Calculated properties

compound	space group	system	theory	remark	result
Hg2Zn3Se4Te(010) slab	R3m, #160	d_slab = 8.4 Å	r2SCAN+D4	-	theoretical lowest direct band-gap energy E_dir 1.351 eV
Fe8Si	I4/mmm, #139	-	DFT-PBEsol	doubtful	DOS within ~0.2 eV of E_F 1.331 states/eV per atom; spin polarisation of the electronic states near the Fermi level 4.78 %; largest local magnetic moment (spin contribution) 0.900 μ_B
LaScRhSi2	I-4m2	neutral Rh-on-Sc antisite, 25-atom cell, from the pure elements	DFT (r2SCAN)	-	E_form -0.4 eV
Sr2ZnNBi(010) slab	P21/m, #11	d_slab = 8.4 Å	HISS	-	theoretical bandgap energy 1.3 eV